Formula & Space group & Method & Remark & Formation energy per atom [eV/atom] \\
\hline
tetragonal Ta$_{3}$WMo$_{4}$N$_{4}$ & P4mm, #99 & DFT-PBE & doubtful: it includes the strain energy of another functional's geometry & -0.59 \\
tetragonal PbTi$_{2}$SnO$_{6}$ & P4/mmm, #123 & DFT-PBE & - & -2.20 \\
GaLuO3 & Cm & vdW-DF-cx & doubtful: the cells may differ in a second way, such as a distortion that only some of them made, so their differences needn't come from the stated change & -2.81 \\
rhombohedral Zr$_{2}$Si$_{3}$C$_{5}$ & R3m, #160 & DFT-PBEsol & - & -0.06 \\
rhombohedral ordered Hf$_{0.2}$Zr$_{0.8}$S$_{2}$ & R$\bar{3}$m, #166 & DFT-PBEsol & - & -1.39 \\
W2Mo2S3Te5 & Pm & r²SCAN+D3(BJ) & - & -0.46 \\
tetragonal Cd$_{2}$SnMgO$_{4}$ & P4mm, #99 & MACE-MPA-0 (machine-learned potential) & - & -1.41 \\
orthorhombic CaSnO$_{3}$ & Amm2, #38 & PBE+D3(BJ) & doubtful: it includes the strain energy of another functional's geometry & -2.19 \\
MnInO3 & R3m & DFT-PBE & not the ground state & -1.65 \\
monoclinic LiBSe$_{2}$ & Cm, #8 & PET-OMat-S (machine-learned potential) & - & -0.41 \\
orthorhombic YSc$_{2}$InN$_{4}$ & Cccm, #66 & DFT-PBE & doubtful: it includes the strain energy of another functional's geometry & -1.25 \\
hexagonal Sr$_{3}$GaN$_{3}$ & P6$_{3}$/m, #176 & DFT-PBEsol & - & -0.76 \\
rhombohedral Li$_{16}$Nb$_{2}$N$_{8}$O & R$\bar{3}$, #148 & DFT-PBEsol & - & -1.08 \\
rhombohedral ordered MgSe$_{0.4}$Te$_{0.6}$ & R$\bar{3}$m, #166 & DFT (LDA) & - & -1.00 \\
monoclinic MgZn$_{4}$CdS$_{6}$ & C2, #5 & DFT-PBEsol & - & -0.87 \\
tetragonal Sr$_{2}$ZrTiO$_{6}$ & I4/m, #87 & DFT-r2SCAN & doubtful: it includes the strain energy of another functional's geometry & -3.56 \\